formula; space group; case; theory; remark; result
a-InGaZnO (In:Ga:Zn = 1:1:2); -; "O vacancy holding one H (charge 0; as H on metal; the missing O was bonded to 1 In, 1 Ga and 2 Zn; nearest metals Ga at 1.8 Å, Zn at 2.3 Å, In at 2.5 Å, Zn at 2.5 Å and Ga at 3.4 Å)"; HSE06 on r2SCAN geometries; "not checked against measurements; a learned potential made the glass; this form is never the stable one in HSE06"; "standard deviation of the whole ESR pattern from In, Ga and H hyperfine splittings 581.0 mT; standard deviation of the whole ESR pattern from In, Ga and H hyperfine splittings (without the nucleus that adds most) 14.6 mT; participation ratio of the spin (as a share of a cell of about 160 atoms) 0.033"
gas-phase reaction GeMe2Cl2 → GeMeCl2 + Me; -; -; a collision-limit estimate on CCSD(T)//PBE0-D3(BJ); not checked against measurements; "log10 of an upper bound on the high-pressure rate constant in s⁻¹ (200 °C) -18.4; log10 of an upper bound on the high-pressure rate constant in s⁻¹ (300 °C) -11.9; log10 of an upper bound on the high-pressure rate constant in s⁻¹ (400 °C) -7.4"
cubic CaF2; No. 225; La at the Ca position; r2SCAN; this charge state isn't settled; "distance from the La atom to its nearest neighbour, F (charge 0) 2.43 Å; displacement of the La atom from the lattice site (charge 0) 0.14 Å; distance from the La atom to its nearest neighbour, F (charge -1) 2.37 Å; displacement of the La atom from the lattice site (charge -1) 0.21 Å; distance from the La atom to its nearest neighbour, F (charge -2) 2.40 Å; displacement of the La atom from the lattice site (charge -2) 0.24 Å"
4H-SiC; No. 186; B-Al pair (B_Si–Al_Si), 4H polytype, charge -1, Cs symmetry, local vibrational mode: the highest of 3; r2SCAN; may lie within the host's longitudinal optical band; "harmonic wavenumber 972 cm-1; harmonic wavenumber (¹⁰B in place of ¹¹B at the defect's B) 992 cm-1"
amorphous InGaZnO4 of low density (4.75 g/cm³); -; O atom (bonded to 1 In and 2 Zn at 1.89 to 2.03 Å), defect-free, quenched sample 8; r2SCAN with semicore states; "such values missed their lab check; a learned potential made the glass"; quadrupole coupling C_Q of ¹⁷O 4.97 MHz
L12 Al3Sc(111) / 4 atomic planes of hcp Ti(0001) / L12 Al3Sc(111) junction; -; stack read upward, surface meshes matched 1:4:1 by count, imposed strain up to 1%, close-packed rows and the two electrodes each aligned; r2SCAN; an idealized interface; "interlayer spacing (between the Ti and the upper Al3Sc) 2.37 Å; shortest Ti-Al distance (between the Ti and the upper Al3Sc) 2.79 Å; shortest Ti-Sc distance (between the Ti and the upper Al3Sc) 3.02 Å"
gas-phase dissociative ionization e⁻ + CoEt(CO)3 → Co(CO)3⁺ + C2H5 + 2 e⁻; -; -; r2SCAN-D4//ωB97X-D3(BJ); "not checked against measurements; the double hybrid and the other functionals disagree"; thermochemical threshold energy at 0 K 9.76 eV
gas-phase dissociation ZrEtCl2⁺ → ZrCl2⁺ + C2H5; -; -; ωB97M-V//ωB97X-D3(BJ); not checked against measurements; dissociation energy at 0 K 3.42 eV
Co(CH2CHCH)_ads → Co_ads + CH2CHCH_ads on Co/Si-terminated CoSi(100); -; -; r2SCAN+rVV10//rev-vdW-DF2; "this method puts whole depositions too far uphill; the energy of spin polarization is rev-vdW-DF2's; the slab's lower magnetic state isn't used"; reaction energy (each species adsorbed separately) 0.68 eV
2H-MoTe2; P63/mmc; P on Te's site; r2SCAN+rVV10 with HSE06 band edges; "a further charge may be stable; this method missed its lab check"; "highest stable charge 0.00 e; lowest stable charge -1 e"
zinc-blende Si0.5Ge0.5; -; vacancy-P pair (V_Si–P_Ge), an ordered alloy, charge -1, spin 1, about C3v symmetry, nucleus: Ge with 4 Si at 2.40 to 2.41 Å, 4.09 Å from the atom with the most spin, mean of 3 alike; HSE06; the ground state is unsure; "net spin on the atom (in its Voronoi cell) 0.025 electrons; net s spin on the atom (in its PAW sphere) 0.002 electrons; net p spin on the atom (in its PAW sphere) 0.013 electrons; net d spin on the atom (in its PAW sphere) 0.001 electrons"
amorphous Si40C44H60 (SiC:H, [H] = 42 at.%); -; reaction Si-Si + HCl → Si-Cl + H-Si of one molecule with one Si-Si bond, at one 2.49 Å bond picked for a low product, with the attacked Si bonded to 1 H, 2 C and 1 Si, and the leaving Si to 3 C and 1 Si at angles of 98°, 107° and 135° to the bond; r2SCAN+rVV10; "barely checked against measurements; the glass is a bond-switching model; probably about 0.2 eV too low, to judge by coupled cluster on molecules; the highest of 3 saddles"; "transition-state energy (relative to the free gas and the empty glass) 2.18 eV; activation barrier (from the molecule's lowest state beside the bond) 1.89 eV"
gaseous Sn(NMe2)(OiPr)3; -; -; PBE0-D3(BJ); -; "Sn-N distance (centre to ligand) 2.000 Å; shortest Sn-O distance (centre to ligand) 1.950 Å; longest Sn-O distance (centre to ligand) 1.962 Å; intrinsic atomic orbital charge on the central Sn 1.70 e; Bader charge on the central Sn 2.38 e"
clean Ru(0001) surface; -; band of the symmetric Ru-F stretch of F bonded to three Ru (one mode per cell) at the reacting site after the step MoF6 → MoF5* + F*, slab model with a cell area of 1.0 nm²; PBEsol; the product may have lower forms; mean length of the stretching bonds 2.234 Å
RhCl2* on CO-precovered Rh(211), 5.6 CO nm⁻²; -; periodic surface cell of 1.07 square nanometres; optB88-vdW//rev-vdW-DF2; the same calculation in rev-vdW-DF2 missed its lab check on clean surfaces; "formation energy (against Rh(s), HCl(g) and H2(g)) -2.04 eV; change in adsorption energy from the clean surface (positive if weaker) 0.44 eV"
wurtzite GaN doped with 25% Sb on the cation sites; -; unstressed, one Ga36Sb12N48 SQS, +P to −P along the lowest unconstrained path located, 48 f.u. switched; r2SCAN+rVV10; "not checked against measurements; the saddle is unconfirmed"; switching barrier 47.1 meV per formula unit